CoRh2Se4 [C2/m] by PBEsol+DMFT → largest persistent d-electron local moment in the paramagnet 1.477 Bohr magnetons, largest instantaneous d-shell magnetic moment 1.831 Bohr magnetons
MgCrF5 [C2/c], fixed MnCrF5 cell by PBEsol+DMFT → largest persistent d-electron local moment in the paramagnet 2.946 Bohr magnetons, largest instantaneous d-shell magnetic moment 3.023 Bohr magnetons
Sc4CoCu2Ga [R-3m], +1.2% biaxial strain in the (10-10) plane by PBEsol+DMFT → largest persistent d-electron local moment in the paramagnet 0.140 Bohr magnetons, largest instantaneous d-shell magnetic moment 1.437 Bohr magnetons, quasi-particle mass in units of the bare band mass 1.052
Y2FeC [Immm], -1% (001) biaxial strain by PBEsol+DMFT → largest persistent d-electron local moment in the paramagnet 0.646 Bohr magnetons, largest instantaneous d-shell magnetic moment 1.854 Bohr magnetons, quasi-particle mass in units of the bare band mass 1.584
LaNbB4 [P6/mmm] by PBEsol+DMFT → largest persistent d-electron local moment in the paramagnet 0.000 Bohr magnetons, largest instantaneous d-shell magnetic moment 1.666 Bohr magnetons, quasi-particle mass in units of the bare band mass 1.030
Ta2CrGe3C6 [P3m1] by PBEsol+DMFT → largest persistent d-electron local moment in the paramagnet 1.966 Bohr magnetons, largest instantaneous d-shell magnetic moment 2.557 Bohr magnetons
Co2NiCu [P21/m], -3% axial strain in the [100] direction by PBEsol+DMFT → largest persistent d-electron local moment in the paramagnet 0.937 Bohr magnetons, largest instantaneous d-shell magnetic moment 1.619 Bohr magnetons, quasi-particle mass in units of the bare band mass 2.346
TiZrBi [P4/nmm], fixed ScZrBi cell by PBEsol+DMFT → largest persistent d-electron local moment in the paramagnet 0.938 Bohr magnetons, largest instantaneous d-shell magnetic moment 1.885 Bohr magnetons, quasi-particle mass in units of the bare band mass 1.713